Simulation summary

With r2SCAN+rVV10, we obtain for monoclinic Hf0.75Zr0.25O2, space group P21/c, doped with barium (6.25% of cation sites) and containing 3.12% compensating oxygen vacancies (stress-free, one quasi-random Hf23Zr7Ba2O62 cell) a mean Ba charge state from Bader partitioning, positive for electron loss of 1.54 e, a mean Hf charge state from Bader partitioning, positive for electron loss of 2.71 e, a mean Zr charge state from Bader partitioning, positive for electron loss of 2.66 e and a mean O charge state from Bader partitioning, positive for electron loss of -1.36 e.